Simulation summary

Q: What does r2SCAN+rVV10 give for Bi₂Te (P3̄m1)?
A: The theoretical band gap is 0.0 eV.

Q: What does DFT (r2SCAN) give for Ca₂YIn₉ (P4/mmm)?
A: The states at the Fermi level is 0.43 per eV per atom.

Q: What does DFT (r2SCAN) give for BaAu₄Al₄ (I4/m)?
A: The states at the Fermi level per eV per atom of its element (Ba 5d) is 0.49, the states at the Fermi level per eV per atom of its element (Au 5d) is 0.032 and the states at the Fermi level per eV per atom of its element (Al 3p) is 0.13.

Task: estimate the r2SCAN+rVV10 result for Sr₂ScO₃I (P4/nmm).
Answer: distance to the next valence band 0.00 eV

Task: estimate the DFT (r2SCAN) result for Y₂NbNi₉ (P4/mmm).
Answer: reflectance (450 nm) 62 %, reflectance (550 nm) 60 %, reflectance (633 nm) 62 % and reflectance (650 nm) 62 %

Task: estimate the r2SCAN+U result for CaMnF₅ (C2/c).
Answer: hole mass (along c) 1.9 m_e and hole mass (along b) 4.7 m_e

Task: estimate the DFT (r2SCAN) result for Ca₂IrSi₂ (C2/m).
Answer: mean Bader charge (Ca) 1.34 e, mean Bader charge (Ir) -1.85 e and mean Bader charge (Si) -0.42 e

Task: estimate the r2SCAN+rVV10 result for C6H3FeN2O5 (C2/c).
Answer: bulk modulus 31 GPa

Task: estimate the DFT (r2SCAN) result for ordered Hf₀.₅Ti₀.₅As (P6̄m2).
Answer: nearest neighbours (Ti–As) 2.54 Å and nearest neighbours (Hf–As) 2.64 Å

Q: What does DFT (r2SCAN) give for Cs₂NaTbF₆ elpasolite?
A: The volume is 19 Å³/atom.

Task: estimate the DFT (r2SCAN) result for Ca₃Ag₅Al₆ (Pmmn).
Answer: states at the Fermi level 0.38 per eV per atom

Task: estimate the DFT (r2SCAN) result for Gd₃Au₄Al₂ (C2/m).
Answer: energy of formation -0.8 eV/atom

Q: What does r2SCAN+rVV10 shifted to the HSE06 gap give for C28H32NiP2S2 (P-1)?
A: The refractive index at long wavelengths is 1.85, the electronic permittivity is 3.41, the refractive index at 589 nm is 1.90, the birefringence at long wavelengths is 0.211, the birefringence at 589 nm is 0.241 and the Abbe number is 19.

Task: estimate the DFT (r2SCAN) result for NbZn2 (P63/mmc).
Answer: interband ε2 (0.5 eV) 66, interband ε2 (0.75 eV) 46, interband ε2 (1 eV) 45, interband ε2 (1.25 eV) 44, interband ε2 (1.5 eV) 38 and interband ε2 (2 eV) 19

Task: estimate the r2SCAN+U result for Rb2InMoF6 (Fm-3m).
Answer: field gradient Vzz (Rb) 0.00 ×10²¹ V/m², field gradient Vzz (In) -0.006 ×10²¹ V/m², field gradient's asymmetry (In) 0.00, quadrupole coupling size (In) 0.112 MHz, highest NQR line (In) 0.019 MHz and field gradient Vzz (Mo) 0.007 ×10²¹ V/m²

Task: estimate the DFT (r2SCAN) result for ScTi₅In₂ (Amm2).
Answer: net moment 1.0 μB/atom